## AgSeO3 (P2_1/m, monoclinic), under biaxial strain of +1.5% in the (001) plane
r2SCAN+D4 results
E_strain: 2.400 meV/atom
average in-plane stress (tensile positive): 2.043 GPa

## Cd2Au2La (I4/mmm, tetragonal)
r2SCAN meta-GGA results
near-Fermi-level density of states (DOS, window half-width ≈ 0.2 eV): 0.503 states/eV per atom
intraband plasma frequency ωp (isotropic average): 5.670 eV
ab-plane unscreened plasma frequency: 5.940 eV
intraband plasma frequency ωp (E ∥ c): 5.089 eV
ρ0λ averaged over transport directions: 12.00 10⁻¹⁶ Ω m²
basal-plane resistivity scaling figure of merit (ρ0λ): 11.18 10⁻¹⁶ Ω m²